DFT results

r2SCAN+U+rVV10 gives FO<sub>5</sub>V<sub>3</sub> (space group Pmn2<sub>1</sub>, No. 31) a maximum local moment m<sub>max</sub> of 1.38 μB and a min(E<sub>non</sub>-FM) − E<sub>FM</sub> of 32 meV per magnetic atom.
r2SCAN gives CeO<sub>6</sub>Th<sub>2</sub> (space group P-3m1, No. 164) a volume per atom of 14 Å³ per atom.
HSE06 gives AsBaCu (space group P6<sub>3</sub>/mmc, No. 194) an E<sub>f</sub> of -0.9 eV/atom.
HSE06+D3 predicts that SrGeOTeSe (space group P212121) has a theoretical band-gap energy of 2.8 eV.
r2SCAN predicts that LaNO<sub>2</sub>Th (space group P3m1, No. 156) has a r2SCAN electronic dielectric constant of 5.62.
HSE06 predicts that LiBH4 (space group P63mc) has a theoretical smallest valence-to-conduction band separation at the same k-point of 8.21 eV.
PBE predicts that AuCs<sub>2</sub>P (space group Cmcm, No. 63) has a volume per atom of 37 Å³ per atom.
r2SCAN predicts that Ca2CrOsO6 (space group R-3) has a mass density of 6.22 g/cm³ and a cohesive energy per atom of 5.70 eV/atom.
PBE0 gives B<sub>2</sub>EuF<sub>2</sub>O<sub>3</sub> (space group P31m, No. 157) a PBE0 band gap of 5.78 eV.
r2SCAN predicts that CrH<sub>3</sub>O<sub>6</sub>Te (space group R3, No. 146) has a G of 83.7 GPa and an elastic modulus of 191 GPa.
r2SCAN+U gives O<sub>12</sub>V<sub>7</sub> (space group P-1, No. 2) a mass density of 4.59 g/cm³.
PBE gives TaNb4Si3 (space group I4/mcm) a mass density of 8.16 g/cm³, an energy relative to competing phases of -9 meV atom⁻¹, a cohesive energy per atom of 6.90 eV/atom and a density of states at the Fermi energy of 0.40 per eV per atom.